Computed values

hybrid DFT (HSE06) predicts that Sr6SeSTe4 [C2/m] (remark: doubtful: it includes the strain energy of another functional's geometry) has an energy of mixing from Sr3SeTe2 and Sr3STe2 in the P-3m1 structure of 1.130 meV/atom.